{"compound": "OH/H-terminated Si(100)-(2×1) (one of each per dimer, all OH on the same side of the dimer row)", "system": "surface Si atom (bonded to H and 2 Si, and to Cl of the adsorbate; 1.5 Å below the adsorbate-free surface's top heavy atom) beside reacted Cl2 (split into 2 × Cl (on Si)), coverage 0.85 per nm²", "method": "r2SCAN+rVV10", "remark": "other products may be lower", "length of the Si–H bond [Å]": 1.49, "silicon–silicon bond length [Å]": 2.35, "Si–Cl bond length to the adsorbate [Å]": 2.09}
{"compound": "OH-terminated amorphous SiO2 (4.1 OH nm⁻²)", "system": "Si atom (in SiH3; bonded to 3 H, and to O of the surface) of the adsorbed product of the step O-H* + Si2H6 → O-SiH3* + SiH4, coverage 0.69 per nm²", "method": "r2SCAN+rVV10", "remark": "one small patch, and a learned potential made the glass; the surface is metastable, as it has a lower form; the product may have lower forms", "length of the Si–H bond [Å]": 1.48, "distance from adsorbate Si to the bonded surface O atom [Å]": 1.64, "height above the topmost non-hydrogen atom of the adsorbate-free surface [Å]": 0.4}